| Compound | Space group | Theory | Principal EFG component Vzz at the B site [×10²¹ V/m²] | Asymmetry parameter η of the B EFG tensor | Magnitude of the B quadrupole coupling constant [MHz] | Highest NQR transition frequency for B [MHz] |
|---|---|---|---|---|---|---|
| BaRu2Ga2B | P4/mmm | r²SCAN | 1.92 | 0.00 | 1.88 | 0.941 |